Compound, Space group, Case, Functional, Remark, Result
In2BiSbO8, No. 71, -, LDA, doubtful: it includes the strain energy of another functional's geometry, energy of mixing from InBiO4 and InSbO4 in the Cmmm structure 1.844 meV/atom
Na3CoO2, No. 136, -, PBEsol, -, formation energy -1.08 eV per atom
AmSb (americium antimonide), No. 166, "Cd substituting for Sb (Cd(Sb)), sublattice concentration 1/14", MS-PBEl, -, net spin moment of the cell 0.000 μB; largest spin moment on one atom 6.554 μB
RhTeS2 (11-20) surface, No. 166, 3.5 Å thin film, r2SCAN, -, mean distance to the nearest neighbour 2.355 Å; distance between the film's outermost nuclei 1.750 Å; shortest distance between two atoms 2.249 Å
In2Al6SnSb7, No. 44, distant dopant pair, r²SCAN+SOC, doubtful: it includes the strain energy of another functional's geometry, interaction energy of the pair (negative for attraction) -0.150 eV
InAlS2, C2/m, "I substituting for S (2-fold site), 1 in 16", r2SCAN, doubtful, substitution energy 1.01 eV
1T-silicon ditelluride, -, -, r²SCAN+rVV10, -, density of states within about 0.4 eV of the Fermi level 0.376 states/eV per atom
Ti3AuAl2, No. 65, -, PBEsol, -, volume 15.8 Å³ per atom